Simulation summary

The reaction PH3(g) + Cl* → PH2* + HCl(g) (exchange with a surface group; the molecule's H atom bonds to the surface group's Cl atom, and the rest of the molecule stays on the surface) at a surface In atom at the trench's edge on otherwise bare β2(2×4)-reconstructed InAs(001) surface (H on an adjacent As, 2.96 nm² surface cell) was studied in r2SCAN+rVV10 (remark: not checked against measurements), where its energy of adsorption before reaction, with negative values for bound states equals -0.83 eV, its net reaction energy including product desorption, from separated reactants to separated products equals 1.11 eV, its reaction energy for the lowest-energy site found, between separated reactants and separated products equals 0.69 eV, its reaction energy ΔE, separated reactants → adsorbed products (before desorption) equals 0.49 eV and its energy of desorption of the gaseous product equals 0.62 eV.
Within HSE06-D3(BJ)//r2SCAN+rVV10 with a ωB97M-V cluster correction, the reaction CH3(g) + H* → CH4(g) (abstraction by a radical) at a surface Ge atom on H/Ge(001)-(2×1) (in-plane supercell area 2.56 nm²) (remark: not checked against measurements) is found to have an energy of adsorption before reaction, with negative values for bound states of -0.17 eV, a net reaction energy including product desorption, from separated reactants to separated products of -1.62 eV, a reaction energy ΔE, separated reactants → adsorbed products (before desorption) of -1.77 eV and an energy of desorption of the gaseous product of 0.15 eV.
Within rev-vdW-DF2//r2SCAN+rVV10, the etch step *TiCl + HCl(g) → *TiCl-Cl + H (on 1 O) (HCl splitting its H-Cl bond; once the site has reacted with 1 HCl) on bare anatase TiO2(001) (1.28 nm² cell) (remark: not checked against measurements; the surface is metastable, as it has a lower form) is found to have an energy of adsorption before the reaction step (negative if bound) of -0.28 eV.
The reaction B-O-H* + AlMe3 → B-O-AlMe2* + CH4 (next cycle's ligand exchange; following O-H* + BCl3 → O-BCl2* + HCl and then O-BCl2* + H2O → O-BCl(OH)* + HCl and then O-BCl(OH)* + H2O → O-B(OH)2* + HCl; the grafted B is bonded to one O of the surface) on α-cristobalite SiO2(101) at a hydroxyl coverage of 4.9 nm⁻² (one OH per silanol Si) (A_cell = 1.63 nm²) was studied in rev-vdW-DF2//r2SCAN+rVV10 (remark: not checked against measurements), where its energy change on reactant adsorption (adsorbed minus separated) equals -0.96 eV.
Within RPBE//r2SCAN+rVV10, the reaction SiH2(NEt2)2 → SiH2(NEt2)* + NEt2* (dissociative adsorption) on bare β-Si3N4(0001) (A_cell = 1.50 nm²) (remark: not checked against measurements; that state lies past the path's highest saddle) is found to have an energy change on reactant adsorption (adsorbed minus separated) of -1.74 eV.
The reaction Sb(CH3)3(g) → Sb(CH3)2* + CH3* (dissociative adsorption; Sb(CH3)2 goes to the Si rest atom and CH3 to the Si adatom) at an adatom and the nearest rest atom (bare Si and bare Si) on clean Si(111)-(2×2) with adatoms (in-plane supercell area 1.54 nm²) was studied in HSE06-D3(BJ)//r2SCAN+rVV10 (remark: not checked against measurements; the path was followed in a higher electronic state; the surface has already gained unpaired spins), where its energy of adsorption before reaction, with negative values for bound states equals -1.49 eV.
The reaction N2H4(g) + Cl* → N2H3* + HCl(g) (exchange with a surface group; the molecule's H atom bonds to the surface group's Cl atom, and the rest of the molecule stays on the surface) at a surface Ga atom on GaN(0001) with co-adsorbed H on surrounding sites (0.75 ML H coverage, H on an adjacent Ga, 1.05 nm² surface cell) was studied in rev-vdW-DF2//r2SCAN+rVV10 (remark: not checked against measurements), where its energy of adsorption before reaction, with negative values for bound states equals -2.24 eV and its net reaction energy including product desorption, from separated reactants to separated products equals -0.12 eV.
The reaction WCl5 → WCl4* + Cl* (dissociative adsorption) on clean TiN(100) (in-plane supercell area 1.16 nm²) was studied in RPBE//r2SCAN+rVV10 (remark: not checked against measurements; its electronic state is in doubt), where its energy of adsorption before reaction, with negative values for bound states equals -3.22 eV.
Within ωB97M-V//r2SCAN+rVV10, the reaction O-InCl2* + H2O → O-InCl(OH)* + HCl (co-reactant's ligand exchange; following O-H* + InCl3 → O-InCl2* + HCl; the grafted In is bonded to one O and one OH of the surface) on hydroxylated (111) surface of bixbyite-type In2O3, bearing 3.4 bridging OH groups per square nanometre (in-plane supercell area 1.78 nm²) (remark: not checked against measurements) is found to have an energy of adsorption before reaction, with negative values for bound states of -1.04 eV, a net reaction energy including product desorption, from separated reactants to separated products of 0.90 eV, a reaction energy ΔE, separated reactants → adsorbed products (before desorption) of 0.66 eV and an energy of desorption of the gaseous product of 0.24 eV.
The reaction O-Hf(C5H5)(NMe2)2* + H2O → O-Hf(C5H5)(NMe2)(OH)* + HNMe2 (co-reactant's ligand exchange; following O-H* + HfCp(NMe2)3 → O-Hf(C5H5)(NMe2)2* + HNMe2; the grafted Hf is bonded to one O and one OH of the surface) on amorphous HfO2 with a surface OH concentration of 6.7 per nm² (in-plane supercell area 1.19 nm²) was studied in rev-vdW-DF2//r2SCAN+rVV10 (remark: not checked against measurements; one patch of a glass that a learned potential made), where its energy of adsorption before reaction, with negative values for bound states equals -0.76 eV, its net reaction energy including product desorption, from separated reactants to separated products equals -0.93 eV, its reaction energy ΔE, separated reactants → adsorbed products (before desorption) equals -1.54 eV and its energy of desorption of the gaseous product equals 0.62 eV.
Within RPBE//r2SCAN+rVV10, the ligand transfer F* + SiHCl(CH3)2 → H* + SiFCl(CH3)2, which hands H to a top Al atom (originally bonded to 4 F and 2 O) on amorphous AlOF (1.39 nm² slab cell) (remark: not checked against measurements; one site of one small amorphous model; the starting site has a lower form) is found to have an energy of adsorption before the reaction step (negative if bound) of 0.08 eV, a reaction energy ΔE = E(separated products) − E(separated reactants) of 0.48 eV and a reaction energy before product desorption, relative to the separated reactants of 1.63 eV.
The reaction C2H2(g) → C2H2* (addition to dangling bonds; one C atom bonds to the bare site) at a bare Si atom on 3C-SiC(001)-2x1, H-covered except at the site (H on an adjacent Si, 1.52 nm² surface cell) was studied in r2SCAN+rVV10 (remark: not checked against measurements), where its energy of adsorption before reaction, with negative values for bound states equals -0.17 eV and its reaction energy with the separated reactants as the zero of energy, to the product equals -1.13 eV.
Within HSE06-D3(BJ)//r2SCAN+rVV10, the reaction Ni(CO)4 → Ni(CO)3* + CO (neutral ligand's displacement) on hydroxylated α-Al2O3(0001) surface (15.3 bridging OH nm⁻²) (in-plane supercell area 1.37 nm²) (remark: not checked against measurements) is found to have an energy of adsorption before reaction, with negative values for bound states of -0.54 eV, a net reaction energy including product desorption, from separated reactants to separated products of 0.18 eV, a reaction energy ΔE, separated reactants → adsorbed products (before desorption) of 0.10 eV and an energy of desorption of the gaseous product of 0.08 eV.
The reaction NH2(g) + H* → NH3(g) (abstraction by a radical) at a surface N adatom on H-covered InN(0001)-(2×2) surface with N adatoms (in-plane supercell area 1.30 nm²) was studied in rev-vdW-DF2//r2SCAN+rVV10 (remark: not checked against measurements; the surface has already gained unpaired spins), where its energy of adsorption before reaction, with negative values for bound states equals -1.31 eV.
The reaction PH3(g) → PH2* + H* (dissociative adsorption; PH2 goes to the Ga atom and H to the As atom) at two bonded surface atoms (bare Ga and bare As) on pristine GaAs(110) surface with +3.0% strain applied in the surface plane (in-plane supercell area 1.44 nm²) was studied in rev-vdW-DF2//r2SCAN+rVV10 (remark: not checked against measurements), where its energy of adsorption before reaction, with negative values for bound states equals -0.66 eV and its reaction energy with the separated reactants as the zero of energy, to the product equals -0.48 eV.
The reaction Ge2H6(g) + H* → GeH3* + GeH4(g) (exchange with a surface group; the molecule's Ge atom gives one of its own H atoms to the leaving group, and takes the surface's) at a surface Sn atom next to Ge on H/Ge(001)-(2×1) (in-plane supercell area 2.56 nm²) was studied in HSE06-D3(BJ)//r2SCAN+rVV10 (remark: not checked against measurements), where its energy of adsorption before reaction, with negative values for bound states equals -0.54 eV and its reaction energy for the lowest-energy site found, between separated reactants and separated products equals -0.47 eV.
Within r2SCAN+rVV10, the reaction O-H* + InEt3 → O-InEt2* + C2H6 (first ligand exchange) on amorphous InGaZnO4 with 6.9 OH per nm² (1.16 nm² cell) (remark: not checked against measurements; one patch of a glass that a learned potential made) is found to have an energy change on reactant adsorption (adsorbed minus separated) of -1.57 eV, a reaction energy after byproduct desorption, relative to the separated reactants of -2.42 eV, a net energy change from isolated reactants to isolated products at the most favorable site examined of -2.51 eV, a ΔE (separated reactants → adsorbed products, before desorption) of -2.77 eV and a volatile by-product desorption energy of 0.35 eV.
The reaction WCl5 → WCl4* + Cl* (dissociative adsorption) on clean silver (111) surface (in-plane supercell area 1.15 nm²) was studied in rev-vdW-DF2//r2SCAN+rVV10 (remark: not checked against measurements), where its energy of adsorption before reaction, with negative values for bound states equals -1.25 eV, its reaction energy with the separated reactants as the zero of energy, to the product equals -1.07 eV and its energy change from the separated reactants to the product, at the best site located equals -1.10 eV.
Within HSE06-D3(BJ)//r2SCAN+rVV10, the etch step F2(g) → F (on a further Ge and a further Si) + F (on the site's own Si), with the surface's Ge-Si parted (the first reaction of F2 near the Si-Ge dimer bond of (*Ge)2(*GeF)SiF) on 2×1-reconstructed Si0.5Ge0.5(100) surface, one F per dimer atom (near the site: one Ge atom starts bonded to F at 1.74, Si at 2.40, Si at 2.41, Si at 2.46 Å, 1.22 nm² cell) (remark: not checked against measurements; one random arrangement of the alloy) is found to have an energy of adsorption before the reaction step (negative if bound) of 0.00 eV and a reaction energy with the separated reactants as the zero of energy of -6.61 eV.
Within RPBE//r2SCAN+rVV10, the reaction OH* + NH3 → NH2* + H2O (surface group's replacement) on hydroxylated beta-Ga2O3 (010) surface with 5.8 terminal and 5.8 bridging OH groups per square nanometre (in-plane supercell area 1.37 nm²) (remark: not checked against measurements) is found to have an energy of adsorption before reaction, with negative values for bound states of -0.42 eV, a net reaction energy including product desorption, from separated reactants to separated products of 0.31 eV, a reaction energy ΔE, separated reactants → adsorbed products (before desorption) of 0.17 eV and an energy of desorption of the gaseous product of 0.14 eV.
Within rev-vdW-DF2//r2SCAN+rVV10, the ligand transfer O* + SOBr2 → O-SOBr* + Br*, which hands Br to a top Mo atom (originally bonded to 6 O) on bare (010) face of alpha-phase MoO3 (1.29 nm² slab cell) (remark: not checked against measurements; the slab may be too thin) is found to have an energy of adsorption before the reaction step (negative if bound) of -0.30 eV and a reaction energy with the separated reactants as the zero of energy of 1.18 eV.
The reaction O-H* + ZnEt2 → O-ZnEt* + C2H6 (first ligand exchange) on hydroxylated bixbyite Y2O3(111), with 3.1 bridging OH per nm² (1.94 nm² cell) was studied in ωB97M-V//r2SCAN+rVV10 (remark: not checked against measurements), where its energy of adsorption before reaction, with negative values for bound states equals -1.44 eV, its net reaction energy including product desorption, from separated reactants to separated products equals -1.21 eV, its reaction energy ΔE, separated reactants → adsorbed products (before desorption) equals -1.44 eV and its energy of desorption of the gaseous product equals 0.23 eV.
The etch step H(g) → H (on its neighbour C), with the surface's C-C parted (the first reaction of H• near the C-C back bond of (*C)2(*CH)CH) on hydrogen-terminated diamond(100) (2×1), a single H on every dimer atom (1.01 nm² slab cell) was studied in HSE06-D3(BJ)//r2SCAN+rVV10 (remark: not checked against measurements), where its energy of adsorption before the reaction step (negative if bound) equals -0.02 eV and its reaction energy with the separated reactants as the zero of energy equals 0.74 eV.
The ligand transfer O* + SO2Cl2 → O-SO2Cl* + Cl*, which hands Cl to a top Sc atom (originally bonded to 5 O) on bare bixbyite-type Sc2O3(111) (1.67 nm² slab cell) was studied in r2SCAN+rVV10 (remark: not checked against measurements), where its energy of adsorption before the reaction step (negative if bound) equals -0.92 eV.